We ran PBEsol ΔSCF on r²SCAN geometries on Au on Ga's site in beta-Ga2O3 (C2/m) (charge 0, on the Ga site with 6 O at 1.94 to 2.07 Å, atom: O with 2 Ga at 1.79 to 1.86 Å, 2.5 Å from the defect) (remark: such values missed their lab check) and found that its ΔEB(O 1s) relative to the same site in the perfect lattice is -1.08 eV and its O 1s core-level binding energy shift relative to the average over O sites in the perfect crystal is -1.30 eV.
When an O atom (bonded to 1 Si at 1.63 Å and 1 Ti at 1.89 Å with an angle of 103°; 3.0 Å from the defect's centre; 2.1 Å into the amorphous SiO2 from the electrode's outer plane) at C on O's site (2.7 Å into the amorphous SiO2 from the electrode's outer plane) in a stack of metal-insulator-metal stack (amorphous SiO2, TiN(001) electrodes, O excess of 1.7 atoms/nm²) is calculated with LAK ΔSCF on r²SCAN geometries (remark: atoms' shifts narrowly missed their lab check; one small model of the interface; atoms move off their sites), the O 1s core-level shift relative to the same atom in the defect-free structure is -2.35 eV.
When an O atom (bonded to C and Si of the surface) of reacted atomic O (turned into CH3O (with CH3 from the slab, on Si)) on CH3-terminated amorphous SiO2 (4.1 Si-CH3 nm⁻²) (coverage 0.69 × 10¹⁴ cm⁻²) is calculated with PBEsol ΔSCF on r²SCAN+rVV10 geometries (remark: not checked against measurements; one small patch, and a learned potential made the glass; other products may be lower), the O 1s binding energy shift relative to O bonded to 2 H in gas-phase H2O is -2.58 eV.
When an O atom (neighbours In at 2.07 Å (which has 5 O), In at 2.10 Å (5 O), In at 2.15 Å (7 O), In at 2.31 Å (5 O); 2.66 Å from the defect) at interstitial H (charge -1; as H on metal; nearest metals In at 1.9 Å, In at 2.0 Å, In at 2.8 Å, In at 2.8 Å and In at 3.1 Å) in amorphous In2O3 is calculated with HSE06 ΔSCF on r²SCAN geometries (remark: not checked against measurements; a learned potential made the glass; usually not the lowest form at this charge; includes a lasting rearrangement of the glass; without the cell's charged background, about 0.2 eV higher per unit of positive charge), the O 1s core-level binding energy shift relative to the O average in the defect-free film is -0.17 eV.
When an O atom (neighbours Zn at 1.95 Å (which has 4 O), Zn at 2.04 Å (4 O), In at 2.13 Å (6 O), In at 2.32 Å (6 O)) in amorphous indium gallium zinc oxide with an atomic ratio of In:Ga:Zn = 4:2:3 (defect-free, melt-quenched sample 5) is calculated with HSE06 ΔSCF on r²SCAN geometries (remark: not checked against measurements; a learned potential made the glass), the O 1s core-level binding energy shift relative to the O average in the defect-free film is -0.27 eV.
We ran r²SCAN ΔSCF on a fluorine substitutional on oxygen (FO) in bixbyite scandium oxide (charge +1, atom: O with 4 Sc at 2.02 to 2.18 Å, 4.2 Å from the defect) (remark: such values missed their lab check) and found that its O 1s core-level shift relative to the perfect crystal is 0.43 eV, its O 1s initial-state CLS vs. defect-free bulk is 0.39 eV and its final-state contribution to the O 1s core-level shift relative to the perfect crystal is 0.04 eV.
When an O atom (neighbours Ga at 1.94 Å (which has 6 O), Ga at 1.96 Å (5 O), Ga at 1.97 Å (5 O), Zn at 2.25 Å (4 O); 3.95 Å from the defect) at interstitial H (charge -1; as H on metal; nearest metals Ga at 1.7 Å, Zn at 1.7 Å, Ga at 3.0 Å, In at 3.3 Å and Ga at 3.4 Å) in amorphous InGaZnO4 is calculated with r²SCAN ΔSCF (remark: not checked against measurements; a learned potential made the glass; the structure isn't a minimum in HSE06; usually not the lowest form at this charge; without the cell's charged background, about 0.2 eV higher per unit of positive charge), the O 1s core-level binding energy shift relative to the O average in the defect-free film is -0.01 eV.
When an O atom (bonded to 4 Hf at 2.09 to 2.44 Å; 2.7 Å from the defect's centre; 2.5 Å into the monoclinic HfO2 from the interface) at an O vacancy (charge -2; 1.8 Å into the monoclinic HfO2 from the interface) in a stack of monoclinic HfO2(001) on amorphous SiO2 is calculated with HSE06 ΔSCF (remark: atoms' shifts narrowly missed their lab check; one small model of the interface), the ΔEB(O 1s) relative to the average inside defect-free monoclinic HfO2 is -0.63 eV.
When an O atom (neighbours Ga at 1.82 Å (which has 4 O), Zn at 1.94 Å (4 O), Zn at 2.02 Å (4 O); 2.57 Å from the defect) at interstitial H (charge -1; as H on metal; nearest metals Zn at 1.6 Å, Zn at 1.8 Å, In at 2.9 Å, Zn at 3.0 Å and In at 3.3 Å) in amorphous indium gallium zinc oxide with an atomic ratio of In:Ga:Zn = 1:1:4 is calculated with HSE06 ΔSCF on r²SCAN geometries (remark: not checked against measurements; a learned potential made the glass; usually not the lowest form at this charge; without the cell's charged background, about 0.2 eV higher per unit of positive charge), the O 1s core-level binding energy shift relative to the O average in the defect-free film is -0.50 eV.
We ran PBEsol ΔSCF on r²SCAN+rVV10 geometries on an O atom (in C2F3O2, which has no bond to the surface; bonded to C; accepting an H bond from N; one of 2 alike) of reacted CF3COOH (split into C2F3O2 (with no bond to the surface) and H (on N)) on β-Si3N4(0001) surface with 6.0 NH2 and 6.0 NH groups per nm² (coverage 0.67 × 10¹⁴ cm⁻²) (remark: not checked against measurements; other products may be lower) and found that its O 1s core-electron binding energy shift (ΔCEBE) relative to O bound to C in an isolated CF3COOH molecule is -4.22 eV.
We ran HSE06 ΔSCF on r²SCAN geometries on an O atom (neighbours Zn at 1.90 Å (which has 4 O), Zn at 1.92 Å (4 O), Zn at 1.96 Å (4 O), In at 2.22 Å (5 O)) in amorphous indium-zinc oxide (1:5 In:Zn) (defect-free, melt-quenched sample 1) (remark: not checked against measurements; a learned potential made the glass) and found that its O 1s core-level binding energy shift relative to the O average in the defect-free film is 0.68 eV.
When an O atom (neighbours Zn at 2.00 Å (which has 5 O), In at 2.16 Å (6 O), In at 2.20 Å (6 O), In at 2.21 Å (6 O); 3.61 Å from the defect) at an O vacancy holding one H (charge -1; as H on metal; the missing O was bonded to 4 In; nearest metals In at 1.7 Å, In at 2.2 Å, In at 2.3 Å, In at 2.6 Å and In at 3.7 Å) in amorphous indium gallium zinc oxide with an atomic ratio of In:Ga:Zn = 5:1:6 is calculated with HSE06 ΔSCF on r²SCAN geometries (remark: not checked against measurements; a learned potential made the glass; it may ionize in a larger cell; metals trap two of the electrons, and in HSE06 such forms are almost never as stable as charge +1; without the cell's charged background, about 0.2 eV higher per unit of positive charge), the O 1s core-level binding energy shift relative to the O average in the defect-free film is -0.56 eV.
When Ir on Hf's site in monoclinic HfO2 (P21/c) (charge -1, atom: O with 1 Ir at 2.02 Å and 2 Hf at 2.03 to 2.07 Å, 2.0 Å from the defect) is calculated with r²SCAN ΔSCF (remark: such values missed their lab check), the ΔEB(O 1s) relative to the same site in the perfect lattice is 0.11 eV, the O 1s core-level binding energy shift relative to the average over O sites in the perfect crystal is -0.13 eV, the initial-state O 1s binding-energy shift with respect to the corresponding site in the pristine crystal is 0.32 eV and the core-hole screening component of the oxygen 1s XPS chemical shift vs. the same crystallographic site in the defect-free crystal is -0.21 eV.
When an O atom (neighbours Ga at 1.87 Å (which has 4 O), Ga at 1.89 Å (5 O), In at 2.02 Å (5 O)) in amorphous indium-gallium oxide (1:1 In:Ga) (defect-free, melt-quenched sample 3) is calculated with LAK ΔSCF on r²SCAN geometries (remark: not checked against measurements; a learned potential made the glass), the O 1s core-level binding energy shift relative to the O average in the defect-free film is 0.06 eV.
We ran LAK ΔSCF on r²SCAN geometries on an O atom (bonded to 3 Hf at 2.02 to 2.38 Å and 1 Ta at 2.20 Å; 2.1 Å into the monoclinic HfO2(001) from the electrode's outer plane) in a stack of monoclinic HfO2(001) between TaC(001) electrodes (remark: atoms' shifts narrowly missed their lab check; one small model of the interface; the shift's zero is unsure by a few tenths of an eV) and found that its O 1s BE shift (reference: mean peak position in monoclinic HfO2(001), 3–5.5 Å from the metal) is -0.20 eV.
When S on Si's site next to interstitial O in diamond cubic Si (Fd-3m) (charge +2, atom: O with 2 Si at 1.60 to 1.64 Å, part of the defect) is calculated with PBEsol ΔSCF on r²SCAN geometries (remark: such values missed their lab check; one k-point can split like atoms by about 0.3 eV), the O 1s binding energy minus that of interstitial oxygen in charge state 0 is 0.94 eV.